## MnPt3 (I4/mmm, #139)
r2SCAN results
shear modulus: 88.4 GPa
Young's modulus: 234 GPa
Poisson ratio: 0.33
density: 17.7 g/cm³
hydrostatic bulk modulus: 223 GPa
universal anisotropy index: 0.35